Formula, Space group, Case, Theory, Result
bcc Ta, -, -, PW91, density of states N(E) averaged over approximately EF ± 0.2 eV 1.312 states/eV per atom; average Fermi velocity 6.136 10⁵ m/s
B2PSb, P-4m2, at 6 GPa, DFT-PBEsol, electron effective mass m* 0.30 m_e
HfZrTi2N4, I-4m2, -, PET-MAD-S 1.6 (machine-learned potential), Voigt–Reuss–Hill shear modulus 140.8 GPa; Hill-averaged Young's modulus 351.9 GPa; elastic stiffness c11 525.0 GPa; elastic stiffness c12 89.93 GPa; elastic stiffness c13 90.31 GPa; elastic stiffness c33 521.6 GPa
antifluorite Rb2Te, Fm-3m, -, rSCAN, electron effective mass m* 0.31 m_e